[binary-encounter-Bethe (BEB) theory on G0W0 levels//ωB97X-D3(BJ)] gaseous WF4(NH2), name: amidotetrafluorotungsten (remark: not checked against measurements): electron-impact ionization rate coefficient (Maxwellian electrons, kT = 2 eV) = 1.3e-16 m³/s, electron-impact ionization rate coefficient (Maxwellian electrons, kT = 3 eV) = 1.1e-15 m³/s, electron-impact ionization rate coefficient (Maxwellian electrons, kT = 5 eV) = 9.1e-15 m³/s, electron-impact ionization rate coefficient (Maxwellian electrons, kT = 10 eV) = 5.9e-14 m³/s
[GGA-PBEsol] hydroxylated m-HfO2(001) with 7.6 bridging OH/nm², band of the Hf-O stretch of O bonded to Hf and Mo (mixed with the antisymmetric Hf-O stretch of OH bonded to two Hf; one mode per cell) at the reacting site after the step O-H* + MoO2Cl2 → O-MoO2Cl* + HCl, 1.1 nm² surface cell (remark: not checked against measurements; the product may have lower forms; less sure, as it couples to atoms that were held): infrared intensity (per cell, field normal to the surface) = 2.7 km/mol